Formula  Symmetry  Case  Method  Remark  Result
Ta₄N₃  I4/mmm, tetragonal  Al interstitial defect, vacancy-ordered rock-salt structure  RPBE on r2SCAN geometries  not checked against measurements  Al defect formation energy (reference: elemental bulk Al) 5.65 eV
In-Ga-Zn oxide (amorphous, 2:1:3 metal atomic ratio)  -  O atom (bonded to 2 In, 1 Ga and 1 Zn at 1.94 to 2.42 Å), defect-free, quenched sample 4  HSE06 on r2SCAN geometries  such values missed their lab check; a learned potential made the glass  ¹⁷O NMR quadrupolar coupling parameter C_Q 2.17 MHz
two GaSe-type In₂SeTe layers, Te-In-In-Se (from the bottom) on Se-In-In-Te (from the bottom), AbbA CbbC stacked  -  sites lettered from the bottom, anions in capitals  rev-vdW-DF2  not checked against measurements  rigid-layer shear mode frequency 12.8 cm⁻¹; rigid-layer breathing mode frequency 20.4 cm⁻¹
otherwise H-terminated Ge(001)-(2×1)  -  reaction SiH2CH3* + H* → SiH2* + CH4(g) (elimination from an adsorbed fragment; the group's CH3 leaves with the other site's H) at neighbouring atoms of two dimers in one row (Ge-SiH2CH3 and Ge-H), 2.56 nm² cell  HSE06-D3(BJ)//r2SCAN+rVV10  not checked against measurements; a lower path may exist; a spin crossing wasn't calculated; a state with two lone dangling bonds may have a lower, spin-polarized form; other bonds change too; the path's product lies well above the lowest  reverse reaction barrier relative to the adsorbed product state 1.13 eV